DFT results

Within PBEsol ΔSCF on r2SCAN+rVV10 geometries, an O atom (in a molecule with no bond to the surface; bonded to H and P; donating an H bond to O; one of 2 alike) of intact adsorbed BuPO3H2 on CH3-functionalized a-SiO2 with 4.1 Si-CH3 sites per nm² (coverage 0.69 per nm²) (remark: its lab check passed, but had no case like this; one small patch, and a learned potential made the glass) is found to have an O 1s core-electron binding energy (CEBE) from the adsorbate-free substrate's vacuum level on a scale anchored to one measured line of 537.74 eV and an O 1s CLS relative to the substrate component of 0.43 eV.
Within PBEsol ΔSCF on r2SCAN+rVV10 geometries, a surface O atom (bonded to 3 Hf, and to Hf of the adsorbate; 0.2 Å below the adsorbate-free surface's top heavy atom) beside the adsorbed product of the step HfCl4 → HfCl3* + Cl* on clean monoclinic HfO2(-111) surface (coverage 0.76 per nm²) (remark: its lab check passed, but had no case like this; the product may have lower forms) is found to have an O 1s core-electron binding energy (CEBE) from the adsorbate-free substrate's vacuum level on a scale anchored to one measured line of 536.10 eV and an O 1s CLS relative to the substrate component of 0.45 eV.
Within HSE06 ΔSCF on r2SCAN+rVV10 geometries, a surface O atom (bonded to H and 2 Al; donating an H bond to O; 2.6 Å below the adsorbate-free surface's top heavy atom) beside intact adsorbed ZrCl4 on a-Al2O3 functionalized with OH at 7.2 groups/nm² (coverage 0.90 per nm²) (remark: its lab check passed, but had no case like this; one small patch, and a learned potential made the glass; the surface is metastable, as it has a lower form; a bond of the surface opens) is found to have an O 1s core-electron binding energy (CEBE) from the adsorbate-free substrate's vacuum level on a scale anchored to one measured line of 537.87 eV and an O 1s CLS relative to the substrate component of 1.88 eV.